Simulation summary

| crystal | space group | system | method | remark | density of states within about 0.4 eV of the Fermi level [states/eV per atom] |
|---|---|---|---|---|---|
| Mg6In2Ga | P-62m | neutral C interstitial, 27-atom cell | vdW-DF-cx | doubtful | 0.351 |